Simulation summary

| crystal | case | method | result |
|---|---|---|---|
| gas-phase ligand exchange MoHCp(CO)3 + Al(CH3)3 → MoH(CH3)(CO)3 + Al(CH3)2Cp | - | ωB97X-D3(BJ) | r(Mo–C) for the bond formed in the first product 2.10 Å; Mayer bond order of the new Mo-C bond in the first product 0.95; first product's Hirshfeld charge on molybdenum 0.44 e; r(Al–C) for the bond formed in the second product 2.26 Å; Mayer bond order between the newly bonded Al and C atoms in the second product 1.88; Al Hirshfeld charge (product 2) 0.50 e |
| transition state of the gas-phase protolysis Mo(CH2CHCH2)Cp(CO)2 + H2O2 → Mo(OOH)Cp(CO)2 + CH3CHCH2 | singlet reaction channel | ωB97X-D3(BJ) | breaking molybdenum–carbon bond distance 2.43 Å; Mayer bond order for the Mo-C bond being cleaved 0.82; breaking hydrogen–oxygen bond distance 1.22 Å; Mayer bond order for the H-O bond being cleaved 0.41; incipient Mo–O bond distance 2.14 Å; Mayer bond order of the forming Mo-O bond 0.43 |